- MgMn4O8 (magnesium manganese oxide) in #166, neutral Mg on the Mn site (site 2 of 2), supercell size: 26 atoms: vdW-DF-C09 net spin moment of the cell 19 μB, largest spin moment on one atom 2.667 μB
- Sr2ZrTiO6 (strontium zirconium titanium oxide) in #87, Bi incorporated on the Zr sublattice, site fraction 1/4: GGA-PBE (remark: doubtful) net spin moment of the cell 0.111 μB, largest spin moment on one atom 0.038 μB